Calculated properties

r2SCAN+rVV10 gives a top In atom (originally bonded to 6 F) carrying 3 acnac (the surface has 3 F fewer; acnac = 4-iminopent-2-en-2-olate) on InF₃ (01-12) (surface unit cell of 1.17 nm²) (remark: a state may be metastable; crowded by its periodic images) an atomic charge of In from Bader analysis of 2.17 e, a total Bader charge of the ligands of -1.61 e, an outward shift of the In atom of 0.28 Å, a bond length from the In atom to its nearest bonded surface atom of 2.05 Å and a number of bonds anchoring the indium atom to the surface that remain of 3.